With GFN1-xTB (tight binding), we obtain for In2AlGaN4 (Pm, #6) a V/N of 14.8 Å³ per atom. Calculations on NbTaSTe3 (P3m1, #156) with vdW-DF-cx yield a V/N of 24.8 Å³ per atom. With DFT (r2SCAN), we obtain for Ba2CuTeSe6 (I4/m, #87) a lattice parameter a of 6.751 Å, a cell length c of 12.61 Å, a calculated density of 5.429 g/cm^3, a ⟨dNN⟩ of 2.716 Å, a shortest center-to-vertex distance in the Cu coordination polyhedron of 2.391 Å and a longest Cu–neighbour distance in the first coordination sphere of 2.391 Å. With rSCAN, we obtain for a sheet of CrMoO6 (in-plane εxx = εyy = -1%) a harmonic mean of the directional hole effective masses of 1.101 m₀.